Calculated properties

r²SCAN+rVV10 run on zero-bias junction of w-Ga₀.₆₇Sc₀.₃₃N(0001) with Ir-terminated IrAl(001) on both sides, 8 cation planes thick, ordered alloy with zigzag chains of the rarer cation, CsCl-type IrAl strained to fit the film, abrupt single-domain model, at the interface that the polarization points away from (remark: not checked against measurements) finished: N(film)–Ir(electrode) contacts per unit interface area = 11.7 per nm², shortest distance from a film nitrogen atom to an electrode iridium atom = 2.02 Å, ⟨d⟩ of N(film)–Ir(electrode) contacts = 2.12 Å, Ga(film)–Ir(electrode) contacts per unit interface area = 8.2 per nm², shortest distance from a film gallium atom to an electrode iridium atom = 2.74 Å, ⟨d⟩ of Ga(film)–Ir(electrode) contacts = 2.96 Å